Pb$_3$MgZnSn$_3$S$_8$ (Cm, #8)
functional: GGA-PBEsol
density: 6.108 g/cm³
mean distance to the nearest neighbour: 2.620 Å
lattice constant a: 28.59 Å
lattice constant b: 3.905 Å
lattice constant c: 6.511 Å
β of the conventional cell: 98.09 °

Fr$_2$HCl (R$\bar{3}$m, #166)
functional: r²SCAN
remark: doubtful
hole mass (harmonic mean over directions): 3.335 m_e